Computed values

I₄InLi (space group P2₁/c) by DD-r2SCANH with spin-orbit coupling → DD-r²SCANH E_g(min. direct) − E_g(fundamental) 0.00 eV
thortveitite-type In₂O₇Si₂ by DD-r2SCANH with spin-orbit coupling → DD-r²SCANH E_g(min. direct) − E_g(fundamental) 0.12 eV
GeS₂ (space group I4̄2d) by DD-r2SCANH with spin-orbit coupling → DD-r²SCANH E_g(min. direct) − E_g(fundamental) 0.10 eV
Re3Se4Cl (space group P-1) by DD-r2SCANH with spin-orbit coupling → DD-r²SCANH E_g(min. direct) − E_g(fundamental) 0.19 eV
PbRb₂Sn (space group C2/c) by DD-r2SCANH with spin-orbit coupling → DD-r²SCANH E_g(min. direct) − E_g(fundamental) 0.11 eV
Mg₂N₃Nb (space group Cmc2₁) by DD-r2SCANH with spin-orbit coupling → DD-r²SCANH E_g(min. direct) − E_g(fundamental) 0.16 eV
BaO (space group I4̄3d) by DD-r2SCANH with spin-orbit coupling → DD-r²SCANH E_g(min. direct) − E_g(fundamental) 0.00 eV
Al₂S₄Zn (space group Cmc2₁) by DD-r2SCANH with spin-orbit coupling → DD-r²SCANH E_g(min. direct) − E_g(fundamental) 0.34 eV
Au3VO4 (space group P-3m1) by DD-r2SCANH with spin-orbit coupling → DD-r²SCANH E_g(min. direct) − E_g(fundamental) 0.61 eV
PbS₄W (space group I4₁/a) by DD-r2SCANH with spin-orbit coupling → DD-r²SCANH E_g(min. direct) − E_g(fundamental) 0.15 eV
LiO₆PaU (space group C2/m) by DD-r2SCANH with spin-orbit coupling → DD-r²SCANH E_g(min. direct) − E_g(fundamental) 0.00 eV
AlO₄P (space group P2₁) by DD-r2SCANH → DD-r²SCANH E_g(min. direct) − E_g(fundamental) 0.00 eV
AlBMgO₄ (space group Pnma) by DD-r2SCANH → DD-r²SCANH E_g(min. direct) − E_g(fundamental) 0.07 eV
CuLi₅O₃ (space group Cccm) by DD-r2SCANH with spin-orbit coupling → DD-r²SCANH E_g(min. direct) − E_g(fundamental) 0.00 eV
γ-Ge3N4 (space group Fd-3m) by DD-r2SCANH with spin-orbit coupling → DD-r²SCANH E_g(min. direct) − E_g(fundamental) 0.05 eV
ScF3 (space group P-3m1) by DD-r2SCANH → DD-r²SCANH E_g(min. direct) − E_g(fundamental) 0.04 eV